Calculated properties

When the gallium vacancy in the phosphorus core of the 30° Shockley partial in cubic GaP (gallium monophosphide) (F-43m, no. 216) (Burgers vector 1/6⟨112⟩, line along ⟨110⟩, glide plane (111), core structure: glide set, with its core atoms paired along the line, one defect per 15.4 Å of line) is calculated with DFT (r2SCAN) (remark: not checked against measurements; includes the potential of a charged line, which depends on the cell; a neighbour fills the vacancy at the core or in the bulk), the ε(+1/-1) − E_VBM,bulk at the core is 0.58 eV and the ε(-1/-2) − E_VBM,bulk at the core is 0.71 eV. When NaCl-type AlN with 25% Be and 25% Ti substitution on the cation sublattice (stress-free, one quasi-random Al24Be12Ti12N48 cell) is calculated with r2SCAN+rVV10 (remark: not checked against measurements), the cell parameter a is 4.080 Å. We ran r2SCAN+rVV10 on the etch step (*O)2SiF2 + HF(g) + H2O(g) → (*O)SiF3 + *OH + H2O(g) (HF breaking the Si-O back bond, with H2O as the proton's relay; once the site has reacted with 1 HF) on amorphous SiO2 terminated with free OH groups at 1.4 per nm² (at the Si that starts bonded to F at 1.58, F at 1.58, O at 1.59 and O at 1.60 Å, whose 1.60 Å bond breaks, 1.45 nm² cell) (remark: this method missed its lab check on barriers; a higher saddle may lie on the way; one patch of a glass that a learned potential made; one site of one small amorphous model; the saddle covers only a later part of the step; the saddle may be that of another motion; the surface is metastable, as it has a lower form) and found that its E_a (from the adsorbed state) is 0.46 eV and its E(TS) − E(separated reactants) is -0.78 eV. We ran r2SCAN+rVV10 on a vacuum-separated ZrO2 (101) slab containing 5 cation planes and constructed from the tetragonal structure (space group P42/nmc) (indexed on a 3.6 × 3.6 × 5.2 Å cell, with 4 × (O replaced by NH) on each face per 45 Å² cell) (remark: the same calculation in HSE06 missed its lab check; sensitive to the arrangement of H; the k-mesh can miss a band edge) and found that its ionisation energy I from bulk E_v at the face with higher E_vac is 5.99 eV and its ionization energy (IE) from the bulk VBM to the lower of the two faces' vacuum levels is 5.93 eV. We ran harmonic transition-state theory on r2SCAN+rVV10//rev-vdW-DF2 on the reaction Ni(Me-amd)2* → Ni(CH3NC(CH3)NCH2)(Me-amd)* + H* on Ni/Si-terminated NiSi(111) precovered with 2.6 Si per nm² (1.54 nm² cell, Me-amd: N,N'-dimethylacetamidinate) (remark: the same calculation in rev-vdW-DF2 missed its lab check on clean surfaces' barriers; the surface itself rearranges; the saddle has no imaginary mode on a rigid slab; DFT didn't follow the whole path; may be too fast, as any rise to the separated fragments isn't counted) and found that its decadic logarithm of the forward rate coefficient in s⁻¹ at 200 °C is -11.3, its decadic logarithm of the forward rate coefficient in s⁻¹ at 300 °C is -7.0 and its decadic logarithm of the forward rate coefficient in s⁻¹ at 400 °C is -4.0. We ran transition-state theory with Eckart tunneling on PBE0-D3(BJ)//ωB97X-D3(BJ) on the gas-phase ligand exchange Al(CH3)2Cl + SiCl(CH3)3 → Al(CH3)Cl2 + Si(CH3)4 (remark: not checked against measurements) and found that its common logarithm of the high-pressure limiting rate coefficient in cm³ molecule⁻¹ s⁻¹ at 100 °C is -27.2, its common logarithm of the high-pressure limiting rate coefficient in cm³ molecule⁻¹ s⁻¹ at 200 °C is -24.7, its common logarithm of the high-pressure limiting rate coefficient in cm³ molecule⁻¹ s⁻¹ at 300 °C is -23.1 and its common logarithm of the high-pressure limiting rate coefficient in cm³ molecule⁻¹ s⁻¹ at 400 °C is -21.9. We ran rev-vdW-DF2 on the band of the umbrella of CH3 bonded to C (2 modes per cell) at the reacting site after the step O-H* + GaEt3 → O-GaEt2* + C2H6 on hydroxylated (-111) face of monoclinic-phase HfO2 with singly coordinated OH at 2.3 nm⁻² and bridging OH at 2.3 nm⁻² (1.3 nm² cell) (remark: such values missed their lab check in r2SCAN+rVV10; the product may have lower forms) and found that its intensity-weighted harmonic frequency ΣI_iω_i/ΣI_i is 1352 cm-1. When a Si dangling bond (backed by two C and one N) with B in place of the Si near the interface of nitrided SiO2 on 4H-SiC(11-20) (0.7 Å into the 4H-SiC from interface 1) is calculated with hybrid DFT (HSE06) (remark: one site in one model; not checked against measurements), the passivation reaction energy (negative if exothermic) exchanging atoms with α-rhombohedral B and Si (Fermi level at mid-gap of 4H-SiC) is -0.44 eV.